InTe2 (P-3m1) was studied in rev-vdW-DF2, where its ΔHf equals -0.15 eV per atom. Within r2SCAN+rVV10, Cu3In2AlTe6 (I-42d) is found to have a ΔHf of -0.35 eV per atom. Within r2SCAN, La8Ni26Br3 (P2/m) is found to have a ΔHf of -0.42 eV per atom. Within r2SCAN, TlAuS2 (P4212) is found to have a ΔHf of -0.25 eV per atom. γ-ZrNiH3 was studied in r2SCAN, where its ΔHf equals -0.48 eV per atom. Within r2SCAN+rVV10, Ti2BCl2 (R-3m) is found to have a ΔHf of -1.50 eV per atom. Within r2SCAN+U, LiVO2 (C2/m) is found to have a ΔHf of -2.48 eV per atom. Within r2SCAN, GaAl2Sb3 (I-4m2) is found to have a ΔHf of -0.26 eV per atom. Within r2SCAN+U, orthorhombic tungsten dioxide is found to have a ΔHf of -1.92 eV per atom. In experiments on WO2 (P21/c), the formation enthalpy is -590 kJ/mol, or -2.04 eV/atom (298 K). Within r2SCAN, ScZr2Al (I4/mmm) is found to have a ΔHf of -0.26 eV per atom. Within r2SCAN+rVV10, Sr5As2Te2 (Cmcm) is found to have a ΔHf of -1.61 eV per atom. CaNbO3 (Pnma) was studied in r2SCAN, where its ΔHf equals -3.06 eV per atom. Ta2O5 (tantala) (P6/mmm) was studied in HSE06, where its ΔHf equals -2.85 eV per atom. Measurements on Ta2O5 (β, orthorhombic) find a formation enthalpy of -2045.3 kJ/mol. Hf5CO8 (P-3m1) was studied in r2SCAN, where its ΔHf equals -3.29 eV per atom. Tl2TiO3 (P-1) was studied in HSEsol, where its ΔHf equals -1.94 eV per atom. Within r2SCAN, K3Sr2Ca2Bi3F20 (I41/amd) is found to have a ΔHf of -3.35 eV per atom. Ta3W13SnSb (I4mm) was studied in r2SCAN, where its ΔHf equals 0.01 eV per atom. Within r2SCAN, HgBeF4 (Ama2) is found to have a ΔHf of -2.54 eV per atom. CsNd2CuSe4 (P2/m) was studied in HSE06, where its ΔHf equals -1.69 eV per atom. Within r2SCAN+rVV10, Sr4Sc7HfZr4AsS23 (P1) is found to have a ΔHf of -2.10 eV per atom. Within r2SCAN+rVV10, Sr4Zn2Sb2S3 (P-3m1) is found to have a ΔHf of -1.61 eV per atom. Zn8Ta7O24(NSO3) (Pm) was studied in PBEsol, where its ΔHf equals -2.10 eV per atom. HgAl2S3 (P-3m1) was studied in r2SCAN, where its ΔHf equals -1.01 eV per atom. Zr3N2Se2 (P63/mmc) was studied in r2SCAN, where its ΔHf equals -1.66 eV per atom. Within r2SCAN, InSn2S4 (Cmmm) is found to have a ΔHf of -0.53 eV per atom. Within r2SCAN, cubic perovskite CsHgF3 is found to have a ΔHf of -2.20 eV per atom. Na3AuO3 (P42/mnm) was studied in r2SCAN, where its ΔHf equals -1.21 eV per atom. BaSe3S4 (P3) was studied in r2SCAN+rVV10, where its ΔHf equals -0.59 eV per atom. Mg5Ga6O14 (Cmc21) was studied in r2SCAN, where its ΔHf equals -2.35 eV per atom. Within r2SCAN, K2Cu3Si4O8Te2 (P-3m1) is found to have a ΔHf of -1.99 eV per atom. Be11PtSe12 (Fdd2) was studied in r2SCAN, where its ΔHf equals -0.45 eV per atom. Within r2SCAN, spinel cadmium indium selenide is found to have a ΔHf of -0.72 eV per atom.